Calculated properties

## SrBaGe₃ [Cmmm, No. 65]
r2SCAN results
ħω_p (intraband, unscreened): 2.05 eV
minimum unscreened plasma energy over polarizations: 0.76 eV
energy of the lowest-lying plasmon: 11.77 eV
solar absorptance at zero transmittance: 59 %
visible transmittance T_vis at a film thickness of 10 nm: 37 %
width of the hyperbolic frequency range: 0.70 eV

## V5GaB2 [I4/mcm]
r2SCAN results
ħω_p (intraband, unscreened): 2.48 eV
minimum unscreened plasma energy over polarizations: 2.20 eV
energy of the lowest-lying plasmon: 21.17 eV
solar absorptance at zero transmittance: 43 %
visible transmittance T_vis at a film thickness of 10 nm: 20 %
width of the hyperbolic frequency range: 0.00 eV

## Mg2GaAl [P21/m]
r2SCAN results
ħω_p (intraband, unscreened): 6.30 eV
minimum unscreened plasma energy over polarizations: 4.54 eV
energy of the lowest-lying plasmon: 13.04 eV
solar absorptance at zero transmittance: 33 %
visible transmittance T_vis at a film thickness of 10 nm: 8 %
width of the hyperbolic frequency range: 0.24 eV

## FeCr₃V₄ [P4/mmm, No. 123]
r2SCAN results
ħω_p (intraband, unscreened): 4.85 eV
minimum unscreened plasma energy over polarizations: 4.74 eV
energy of the lowest-lying plasmon: 10.40 eV
solar absorptance at zero transmittance: 42 %
visible transmittance T_vis at a film thickness of 10 nm: 16 %
width of the hyperbolic frequency range: 0.00 eV